crystal  case  theory  remark  φBn at the interface where P points from the electrode into the film [eV]  electron injection barrier at the electrode to which the polarization points [eV]  p-type SBH (polarization away from the interface) [eV]  Schottky barrier for holes ΦBp (P toward the contact) [eV]
polar Pca2_1 Hf0.5Zr0.5O2(111) slab between the (0001) faces of two ruthenium electrodes shorted together  6 cation planes thick, ordered alloy, hcp Ru strained to fit the film, abrupt single-domain model, polarization counted from cubic fluorite, with Hf in place of all the outermost cations at its top interface, polarized toward the top interface  r²SCAN+rVV10  the same calculation in HSE06 missed its lab check  1.81  1.92  2.77  2.65
polar o-phase (Pca21) Hf0.5Zr0.5O2 (001) layer between two grounded Si-terminated CoSi2 (001) contacts  8 cation planes thick, ordered alloy, fluorite-type CoSi2 strained to fit the film, abrupt single-domain model, polarization counted from cubic fluorite, with 1/2 N added for each outermost cation at its top interface, polarized away from the top interface  PBEsol on r²SCAN+rVV10 geometries  the same calculation in HSE06 missed its lab check; the electrode is strained by up to 5.1%  1.01  1.29  2.99  2.72
polar Pca2_1 Hf0.5Zr0.5O2(001) slab between the (110) faces of two molybdenum electrodes shorted together  8 cation planes thick, ordered alloy, bcc Mo strained to the film, abrupt single-domain model, polarization referenced to cubic fluorite, at the top interface all outermost cations replaced by V and 1/2 O added per outermost cation, P pointing away from the top interface  spin-polarized r²SCAN+rVV10 on geometries relaxed without spin  the same calculation in HSE06 missed its lab check; sensitive to spin  2.69  1.46  1.93  3.16
shorted FeCAP made of (001)-oriented Pca21 Hf0.5Zr0.5O2 and (111)-oriented, titanium-terminated TiN electrodes  cation-ordered alloy, 8 cation planes thick, rocksalt TiN coherently strained to the film, sharp interfaces, no domain walls, P with respect to cubic fluorite, hydrogen excess of 1/2 per outermost cation at the upper interface, P away from that interface  TASK on r²SCAN+rVV10 geometries  the same calculation in HSE06 missed its lab check; the film became distorted at an interface  1.19  0.53  4.12  4.78
shorted FeCAP made of (001)-oriented Pca21 ZrO2 and (111)-oriented, titanium-terminated TiN electrodes  8 cation planes thick, rock-salt TiN strained to fit the film, abrupt single-domain model, polarization counted from cubic fluorite, with 1/2 H added for each outermost cation at its top interface, polarized away from the top interface  PBEsol on r²SCAN+rVV10 geometries  the same calculation in HSE06 missed its lab check; a band edge is near the Fermi level in r2SCAN+rVV10, so carriers may spill into the film; electrons in the film probably pin an interface's barrier  0.61  0.26  3.26  3.60
shorted FeCAP made of (001)-oriented Pca21 ZrO2 and (0001)-oriented, molybdenum-terminated MoN electrodes  8-cation-layer monodomain film, abrupt interfaces, NiAs-type MoN electrodes strained to match, cubic fluorite as the polarization reference  PBEsol in Quantum ESPRESSO on r²SCAN+rVV10 geometries  the same calculation in HSE06 missed its lab check; the electrode is strained by up to 7.6%  0.88  1.76  2.97  2.09
polar Pca2_1 HfO2(111) slab between the (0001) faces of two ruthenium electrodes shorted together  6 cation planes thick, hcp Ru strained to fit the film, abrupt single-domain model, polarization counted from cubic fluorite, with 1/2 H added for each outermost cation at its top interface, polarized away from the top interface  r²SCAN+rVV10  the same calculation in HSE06 missed its lab check  2.27  2.33  2.68  2.61
polar Pca2_1 ZrO2(001) slab between the (110) faces of two tungsten electrodes shorted together  10-cation-plane slab, tungsten in the bcc structure strained in plane to fit the ferroelectric, abrupt interfaces, no domain walls, polarization taken relative to the cubic CaF2-type phase  r²SCAN+rVV10  the same calculation in HSE06 missed its lab check  1.61  1.91  2.79  2.50
short-circuited Rh/o-Hf0.5Zr0.5O2/Rh heterostructure (polar Pca2_1 phase, all layers (111)-oriented)  6 cation planes thick, ordered alloy, fcc Rh strained to fit the film, abrupt single-domain model, polarization counted from cubic fluorite, with 1/2 F added for each outermost cation at its top interface, polarized toward the top interface  HSE06 band edges on the r²SCAN+rVV10 line-up  this method missed its lab check; rough, as the potential in the film isn't linear; the film became distorted at an interface  2.67  2.93  3.16  2.90
polar Pca2_1 ZrO2(001) slab between the (110) faces of two molybdenum electrodes shorted together  8 cation planes thick, bcc Mo strained to fit the film, abrupt single-domain model, polarization counted from cubic fluorite, with 1/2 F added for each outermost cation at its top interface, polarized away from the top interface  PBEsol on r²SCAN+rVV10 geometries  the same calculation in HSE06 missed its lab check  1.21  1.19  2.64  2.67
a shorted capacitor of tetragonal (P4mm) PbZr0.5Ti0.5O3 (001) between Ir-ended IrAl(001) electrodes  16 cation planes thick, ending in (Zr,Ti)O2 below and PbO above, ordered alloy, CsCl-type IrAl strained to fit the film, abrupt single-domain model, polarized away from the top interface  PBEsol with a finer k-mesh on r²SCAN+rVV10 geometries  the same calculation in HSE06 missed its lab check; the electrode is strained by up to 5.7%; carriers spilled into the film in r2SCAN+rVV10, so barriers and fields reflect a pinned band edge, not the interface  1.12  -0.20  1.30  2.61
a shorted capacitor of polar (Pca21) Hf0.5Zr0.5O2 (001) between W(110) electrodes  8 cation planes thick, ordered alloy, bcc W strained to fit the film, abrupt single-domain model, polarization counted from cubic fluorite, with Mg in place of all the outermost cations and 1 O removed for each outermost cation at its top interface, polarized toward the top interface  PBEsol with a finer k-mesh on r²SCAN+rVV10 geometries  the same calculation in HSE06 missed its lab check; the film became distorted at an interface  1.39  2.07  2.66  1.98
shorted MIM capacitor with a wurtzite Al0.67Sc0.33N(0001) dielectric and Pt(111) electrodes  N = 8 cation planes, ordered alloy, minority cation in zigzag chains, fcc Pt strained to the film, abrupt monodomain model, Ta monolayer substituted for the interfacial electrode plane at the top, polarization directed toward the bottom interface  HSE06 band edges on the r²SCAN+rVV10 line-up  this method missed its lab check; an electrode reconstructed  1.14  2.61  3.18  1.71
a shorted capacitor of wurtzite Ga0.67Sc0.33N (0001) between Al-ended NiAl(001) electrodes  8 cation planes thick, ordered alloy with zigzag chains of the rarer cation, CsCl-type NiAl strained to fit the film, abrupt single-domain model  HSE06 band edges on the r²SCAN+rVV10 line-up  this method missed its lab check  1.19  2.24  3.15  2.09
short-circuited asymmetric capacitor of tetragonal BaTiO3 (001) (P4mm) on SrRuO3(001) with SrO termination, topped by Ir(001)  17 cation planes, TiO2-terminated, cubic perovskite SrRuO3 and fcc Ir electrodes strained to the film, abrupt single-domain model, P down after spontaneous switching from P up  r²SCAN+rVV10  the same calculation in HSE06 missed its lab check; sensitive to spin; a band edge is near the Fermi level in r2SCAN+rVV10, so carriers may spill into the film  0.44  0.19  1.78  2.03
short-circuited asymmetric capacitor of tetragonal PbTiO3 (001) (P4mm) on SrRuO3(001) with SrO termination, topped by Ir(001)  17 cation planes, TiO2-terminated, cubic perovskite SrRuO3 and fcc Ir electrodes strained to the film, abrupt single-domain model, P down after spontaneous switching from P up  spin-polarized r²SCAN+rVV10 on geometries relaxed without spin  the same calculation in HSE06 missed its lab check; carriers spilled into the film in r2SCAN+rVV10, so barriers and fields reflect a pinned band edge, not the interface  0.52  -0.30  1.47  2.29
metal-ferroelectric-metal stack of (001)-oriented P4mm KNbO3 and Ir(001) electrodes at zero bias  16 cation planes from NbO2 at the bottom to KO at the top, Ir (fcc) strained to the film's in-plane cell, sharp-interface monodomain model, P directed bottom to top after flipping spontaneously  r²SCAN+rVV10  the same calculation in HSE06 missed its lab check; sensitive to the k-mesh; a band edge is near the Fermi level in r2SCAN+rVV10, so carriers may spill into the film  0.23  -0.05  1.75  2.04
shorted MIM capacitor with a wurtzite Al0.75Sc0.25N(0001) dielectric and V(110) electrodes  thickness 8 cation planes, ordered alloy, minority cation in zigzag chains, electrode bcc V strained to match the film, single polar domain  r²SCAN+rVV10  the same calculation in HSE06 missed its lab check; the electrode is strained by up to 5.3%; an interface reacted  1.14  1.74  3.03  2.43
short-circuited Pt/o-Hf0.5Zr0.5O2/Pt heterostructure (polar Pca2_1 phase, all layers (111)-oriented)  6 cation planes thick, ordered alloy, fcc Pt strained to fit the film, abrupt single-domain model, polarization counted from cubic fluorite, with Si in place of all the outermost cations at its top interface, polarized toward the top interface  PBEsol with a finer k-mesh on r²SCAN+rVV10 geometries  the same calculation in HSE06 missed its lab check; an electrode reconstructed; rough, as the potential in the film isn't linear  1.97  1.55  2.00  2.41
metal-ferroelectric-metal stack of (001)-oriented P4mm PbZr0.5Ti0.5O3 and Ir(001) electrodes at zero bias  cation-plane thickness 17, (Zr,Ti)O2 terminations, ordered Zr-Ti alloy, fcc iridium electrodes strained to the film, idealized abrupt single-domain model  HSE06 band edges on the r²SCAN+rVV10 line-up  this method missed its lab check; carriers spilled into the film in r2SCAN+rVV10, so barriers and fields reflect a pinned band edge, not the interface  1.44  0.18  2.11  3.37
a shorted capacitor of polar (Pca21) HfO2 (001) between Ti-ended TiN(111) electrodes  8 cation planes thick, rock-salt TiN strained to fit the film, abrupt single-domain model, polarization counted from cubic fluorite, with 1/2 F added for each outermost cation at its top interface, polarized toward the top interface  r²SCAN+rVV10  the same calculation in HSE06 missed its lab check  1.07  0.77  3.88  4.18
capacitor at V = 0 (film: wurtzite Al0.67Sc0.33N (0001), both electrodes: TiN (111) with Ti termination)  8 cation layers, zigzag-chain ordered alloy, rock-salt TiN lattice-matched to the film, abrupt monodomain, interfacial electrode metal plane at the top interface substituted by W, polarization directed toward the top interface  PBEsol with a finer k-mesh on r²SCAN+rVV10 geometries  the same calculation in HSE06 missed its lab check; the electrode is strained by up to 5.6%; an electrode reconstructed  0.51  1.18  2.36  1.69
metal-ferroelectric-metal stack of (001)-oriented P4mm PbZr0.5Ti0.5O3 and Ni(001) electrodes at zero bias  16 cation planes thick, ending in (Zr,Ti)O2 below and PbO above, ordered alloy, fcc Ni strained to fit the film, single domain, polarized away from the top interface  r²SCAN+rVV10  the same calculation in HSE06 missed its lab check; an interface reacted; carriers spilled into the film in r2SCAN+rVV10, so barriers and fields reflect a pinned band edge, not the interface  1.05  -0.22  1.76  3.04
metal-ferroelectric-metal stack of (001)-oriented P4mm KNbO3 and Pt(001) electrodes at zero bias  16 cation planes thick, ending in NbO2 below and KO above, fcc Pt strained to fit the film, abrupt single-domain model, polarized toward the top interface  r²SCAN+rVV10  the same calculation in HSE06 missed its lab check; a band edge is near the Fermi level in r2SCAN+rVV10, so carriers may spill into the film  0.06  0.05  1.92  1.93
a shorted capacitor of wurtzite Al0.86B0.14N (0001) between Ti(0001) electrodes  8 cation planes thick, ordered alloy with zigzag chains of the rarer cation, hcp Ti strained to fit the film, single domain  HSE06 band edges on the r²SCAN+rVV10 line-up  this method missed its lab check; an electrode reconstructed; an interface reacted  1.72  1.72  3.78  3.78
shorted capacitor of polar (Pca21) Hf0.5Zr0.5O2 (001) on Ti-ended TiN(111) and under Ta-ended TaN(111)  8 cation planes thick, ordered alloy, rock-salt TiN and rock-salt TaN strained to fit the film, abrupt single-domain model, polarization counted from cubic fluorite, polarized toward the top interface  r²SCAN+rVV10  the same calculation in HSE06 missed its lab check  1.02  1.80  3.61  2.82
shorted capacitor of tetragonal (P4mm) BaTiO3 (001) on SrO-ended SrRuO3(001) and under TiN(001)  17 cation planes thick, ending in TiO2, cubic perovskite SrRuO3 and rock-salt TiN strained to fit the film, abrupt single-domain model, polarized away from the top interface, reached by spontaneous reversal from the opposite polarity  PBEsol with a finer k-mesh on r²SCAN+rVV10 geometries  the same calculation in HSE06 missed its lab check; the top electrode is strained by up to 6.1%; sensitive to spin; carriers spilled into the film in r2SCAN+rVV10, so barriers and fields reflect a pinned band edge, not the interface  -0.01  0.05  1.83  1.78
short-circuited WSi2(110)/wurtzite Al0.86Sc0.14N(0001)/WSi2(110) capacitor  8 cation planes thick, ordered alloy with zigzag chains of the rarer cation, tetragonal WSi2 strained to fit the film, abrupt single-domain model  HSE06 band edges on the r²SCAN+rVV10 line-up  this method missed its lab check; the electrode is strained by up to 7.7%; an electrode reconstructed  1.96  2.39  2.99  2.56
shorted capacitor of tetragonal (P4mm) BaTiO3 (001) between Ru(0001) electrodes  11 cation planes thick, ending in BaO, hcp Ru strained to fit the film, single domain  LDA on r²SCAN+rVV10 geometries  the same calculation in HSE06 missed its lab check; an interface reacted  0.37  0.47  1.41  1.30
shorted MIM capacitor with a wurtzite AlN(0001) dielectric and Pt(111) electrodes  8 cation planes thick, fcc Pt strained to fit the film, abrupt single-domain model, with 1/3 N removed for each outermost cation at its top interface, polarized toward the top interface  LDA on r²SCAN+rVV10 geometries  the same calculation in HSE06 missed its lab check; an electrode reconstructed  3.03  1.15  1.23  3.11
polar Pca2_1 HfO2(001) slab between the (110) faces of two molybdenum electrodes shorted together  8 cation planes thick, bcc Mo strained to fit the film, abrupt single-domain model, polarization counted from cubic fluorite, with 1/2 O added for each outermost cation at its top interface, polarized toward the top interface  LDA on r²SCAN+rVV10 geometries  the same calculation in HSE06 missed its lab check  1.49  1.36  2.79  2.92